{"formula": "clean Cu(111) surface", "case": "reaction HfCp(OMe)3 → Hf(C5H5)(OMe)2* + OMe* (HfCp(OMe)3 = (cyclopentadienyl)trimethoxohafnium), 10 Pa gas pressure, 0.88 nm² cell", "xc": "transition-state theory on r²SCAN+rVV10", "remark": "this method missed its lab check on sticking probabilities; crowded by its periodic images", "log10 of the prefactor of the reaction from the adsorbed state in s⁻¹ at 250 °C": 12.3, "log k (base 10, k in s⁻¹) for the surface reaction from the adsorbed state at 250 °C": 6.7}
{"formula": "bare amorphous Al2O3", "case": "Cl atom (bonded to Hf, and to Al of the surface; one of 2 alike) of intact adsorbed HfCl4, coverage 0.90 per nm²", "xc": "HSE06 ΔSCF on r²SCAN+rVV10 geometries", "remark": "its lab check passed, but had no case like this; one small patch, and a learned potential made the glass; at best metastable, as a reacted form is lower", "chlorine 2p3/2 ionisation energy referred to the adsorbate-free surface's vacuum level after calibration against a single measured line [eV]": 205.42}
{"formula": "MoCpN(CO) adsorbed on Mo(110)", "xc": "optB88-vdW//rev-vdW-DF2", "remark": "the same calculation in rev-vdW-DF2 missed its lab check", "ΔE_form, energy zero set by solid Mo and CH4, H2O, NH3 and H2 gases [eV]": 3.31}
{"formula": "Si-I", "case": "Sb substitutional, charge state +1, free-carrier scattering neglected, defect concentration 1 × 10²⁰ cm⁻³", "xc": "HSE06 (partly with r²SCAN force constants) + T-matrix and Boltzmann transport", "remark": "the same calculation in r2SCAN missed its lab check on dopants that give free carriers", "κ_lat at room temperature with boundary scattering (L = 20 nm) [W/(m K)]": 13.9, "κ_lat at room temperature with boundary scattering (L = 100 nm) [W/(m K)]": 27.2, "κ_lat at room temperature with boundary scattering (L = 1000 nm) [W/(m K)]": 41.6}
{"formula": "HF2⁻-induced rupture of the Si–C bond of Si(OH)3-CH2SiH3 (a molecular model of SiC or SiCO) in aqueous media", "case": "6 additional explicit water molecules, 1 M etchant, associative mechanism", "xc": "ωB97M-V/SMD//B3LYP-D4", "remark": "this method missed its lab check", "complexation free energy at 25 °C (reactant complex minus separated reactants) [kJ/mol]": 19.2, "G_rel of the 1st TS (forming Si–F bond, 25 °C, zero at separated reactants) [kJ/mol]": 69.3, "free energy ΔG of the reaction intermediate referenced to infinitely separated reactants (adduct, 25 °C) [kJ/mol]": 54.0, "Gibbs energy at 25 °C of the second activated complex (Si–C bond scission and 3 hydrogen transfers) taking the separated reactants as zero [kJ/mol]": 151.1, "Gibbs free energy change from the separated reactants to the product complex at 25 °C [kJ/mol]": -76.4}
{"formula": "Os", "sg": "P63/mmc", "case": "free-standing 0.81 nm diameter [2-1-10] nanowire, 10 atoms per repeat", "xc": "PBEsol on rescaled r²SCAN geometries", "remark": "functionals differ widely on its moments; its moments gain little, and may vanish with more k-points", "density of states at the Fermi level [states/(eV atom)]": 1.63}
{"formula": "N-terminated rock-salt TaN(111) / MnP-type NiSi(010) junction", "case": "listed bottom to top, common cell with 10:3 surface unit cells, peak strain 1.7%, successive crystals' close-packed directions rotated 7°", "xc": "PBEsol + Landauer transport", "remark": "the same calculation in r2SCAN missed its lab check on sharp joins of pure metals; an idealized interface; may not be converged", "area-normalized resistance [fΩ m²]": 2.97, "average reflected fraction of electrons incident from the lower TaN crystal [%]": 85.7, "R̄ for electrons incident from the upper NiSi [%]": 56.9, "ballistic Landauer conductance per unit area [×10¹⁵ S/m²]": 0.2404}
{"formula": "Pb2ZrTiO6", "sg": "R3m, no. 160", "case": "Na interstitial", "xc": "r2SCAN", "remark": "a lower state may be missing", "N_unpaired (q = +1)": 0.0, "N_unpaired (q = 0)": 1}
{"formula": "Zr-substituted In2O3 (Ia-3, 3.12% of In atoms replaced, dopant density 9.5×10²⁰ cm⁻³)", "case": "neutral impurity under periodic boundary conditions, site surrounded by 6 O, site-symmetry group 2, cell held at the undoped r2SCAN lattice, without spin-orbit coupling", "xc": "r2SCAN", "remark": "not checked against measurements; another form is close in energy, and other methods may prefer it", "dopant scattering strength for electrons 1.21 eV from the band edge at scattering vector 0.62 Å⁻¹, as rms matrix element times cell volume [eV Å³]": 40}
{"formula": "amorphous SiO2 with 2.1 OSiMe3 and 2.1 OH per nm²", "case": "O atom (in C2H4O2; bonded to H and C; donating an H bond to O) of reacted acetic acid (turned into C3H7O2 (with CH3 from the slab, on Si)), coverage 0.69 per nm²", "xc": "r²SCAN ΔSCF on r²SCAN+rVV10 geometries", "remark": "not checked against measurements; one small patch, and a learned potential made the glass; the surface is metastable, as it has a lower form; other products may be lower", "O 1s CLS vs. gaseous AcOH (O site bonded to H and C) [eV]": -2.87, "initial-state part of the O 1s shift (relative to O bonded to H and C in gaseous AcOH) [eV]": -1.68, "final-state (screening) part of the O 1s shift (relative to O bonded to H and C in gaseous AcOH) [eV]": -1.19}
{"formula": "gaseous AsI2⁻", "case": "anion of: arsenic diiodide", "xc": "ωB97M-V//ωB97X-D3(BJ)", "remark": "a ground state's spin is unsure", "ground-state spin multiplicity (2S + 1)": 1}
{"formula": "W adatom on free-standing O-doped 1H-MoTe2 monolayer (one upper-face Te replaced by O)", "case": "at its adsorption site for approach from above, sheet supercell of 63 atoms", "xc": "HSE06+rVV10 on r²SCAN+rVV10 geometries", "HOMO energy relative to the vacuum level on the atom's side [eV]": -5.12, "bottom empty electronic level, measured from the vacuum level on the side where the atom sits [eV]": -4.06}
{"formula": "Pd2Si", "sg": "P-62m, no. 189", "case": "O interstitial, most favorable site, O coordination: 2 Si, host Si off-lattice", "xc": "r2SCAN", "shortest O-Si interatomic distance [Å]": 1.68, "separation between O and the nearest non-vacant Si site of the ideal lattice [Å]": 1.08, "separation between the oxygen atom and the closest vacant silicon lattice site [Å]": 2.5}
{"formula": "gaseous SiH2(CF3)", "case": "name: dihydrido(trifluoromethyl)silicon", "xc": "ωB97M-V//ωB97X-D3(BJ)", "remark": "not checked against measurements", "VIE [eV]": 9.37, "adiabatic ionization energy (AIE) including structural rearrangement of the cation [eV]": 6.59, "EA (vertical) [eV]": 1.63, "anion vertical electron detachment energy (VEDE) [eV]": 2.87}
{"formula": "HfO2", "sg": "Pca21", "case": "Ta on Hf's site, net spin 2 μB at charge -1 and 1 μB at charge -2", "xc": "DD-r²SCAN", "remark": "one charge is never the lowest (negative U); from an extrapolated curve; such values missed their lab check", "structural relaxation energy of the q = -2 state from the atomic positions of the q = -1 state [eV]": 1.47, "Huang-Rhys parameter for charge state -2, from the relaxed geometry of charge state -1": 55}
{"formula": "wurtzite AlN with Si on 12.5% of the cation sites and compensating vacancies on 4.17% of the cation sites", "case": "stress-free, one quasi-random Al40Si6N48 cell, single domain", "xc": "PBEsol", "remark": "not checked against measurements", "stress-form piezoelectric constant (e33) [C/m²]": 1.60, "stress-form piezoelectric constant (e31) [C/m²]": -0.58, "stress-form piezoelectric constant (e15) [C/m²]": -0.34, "effective e31 of a clamped film [C/m²]": -1.06}
{"formula": "CHCCHCHC on the Si-terminated (021) facet of TiSi2 in the C49 structure (axis convention a < c < b)", "xc": "optB88-vdW//rev-vdW-DF2", "remark": "the same calculation in rev-vdW-DF2 missed its lab check", "formation energy (reference species: CH4(g), H2(g)) [eV]": 5.51}
{"formula": "Ir", "sg": "Fm-3m, no. 225", "case": "Cl hopping between interstitial positions, highest-energy TS for 3D migration, Cl neighbors: 7 Ir", "xc": "r2SCAN", "q_Bader(Cl) [e]": -0.39, "V_Bader(Cl) [Å^3]": 10.5}
{"formula": "InAs", "sg": "P63mc, no. 186", "case": "γ-line for a rigid shift of 1/3[-12-10] on the (10-10) plane, slip between atomic layers separated by 2.49 Å", "xc": "PBEsol on r²SCAN geometries", "remark": "not checked against measurements", "unstable stacking fault energy γ_usf with in-plane relaxation also allowed [mJ/m²]": 709}
{"formula": "aqueous [SbF2(OH)3]²⁻ ion", "case": "roughly square pyramidal, singlet", "xc": "ωB97M-V/SMD//B3LYP-D4 with no outer waters", "partial charge on Sb from IAO population analysis [e]": 1.55, "average F ligand charge (IAO) [e]": -0.83, "mean IAO partial charge on the OH ligands [e]": -0.63, "highest IAO charge on any H atom [e]": 0.375}
{"formula": "Al(CH3)3 adsorbed on the Al/Ir-terminated IrAl(110) surface", "xc": "optB88-vdW//rev-vdW-DF2", "remark": "the same calculation in rev-vdW-DF2 missed its lab check; a bond is so stretched that an adsorbate may be little more than its pieces; some starts fell apart, so it may be short-lived", "binding energy to the surface (negative if bound) [eV]": -1.77, "formation energy referenced to solid Al and gas-phase CH4 and H2 [eV]": 0.06}
{"formula": "C11b MoSi2 (-9 3 4)/(-5 -1 20) 60° asymmetric grain boundary", "xc": "r²SCAN + Landauer transport", "remark": "this method missed its lab check on pure metals' clean boundaries; a lower structure may exist; sensitive to the cell, as the crystal has few channels; a form of nearly equal energy has another resistance", "area-normalized resistance [fΩ m²]": 21.0, "1 − T̄ for electrons incident from the (-9 3 4) grain (T̄ = mean transmission probability) [%]": 70.5, "1 − T̄ for electrons incident from the (-5 -1 20) grain (T̄ = mean transmission probability) [%]": 75.0, "ballistic Landauer conductance per unit area [×10¹⁵ S/m²]": 0.03460}
{"formula": "H_i near the interface of nitrided SiO2 with polar-face 4H-SiC", "case": "1.9 Å inside amorphous SiO2 from interface 1 between nitrided SiO2 and the (0001) Si face of 4H-SiC, coordinated by 1 N (q = +1) or 1 Si (q = -1)", "xc": "HISS", "remark": "one site in one model; the same calculation in HSE06 missed its lab check", "defect level (+1/-1) above EV of 4H-SiC [eV]": 2.64}
{"formula": "Ti-doped tetragonal HfO2 (P42/nmc) with 6.25% of the cation sites substituted", "case": "on a (001) polar-phase template at -2% epitaxial strain, in its own energetically favored orientation, one Hf30Ti2O64 quasirandom configuration", "xc": "HSE06 on r²SCAN+rVV10 geometries", "remark": "the same calculation in r2SCAN+rVV10 missed its lab check; the tetragonal cell is distorted, and is tetragonal only on average", "energy relative to the polar orthorhombic Pca2_1 film [meV per formula unit]": 24.2}